Compound & Symmetry & System & Functional & V/N [Å3/atom] \\
\hline
ZnPbTi$_4$N$_2$ & P$\bar{6}$m2 & (0001) in-plane biaxial strain of +1.6% & GGA-PBEsol & 14.1 \\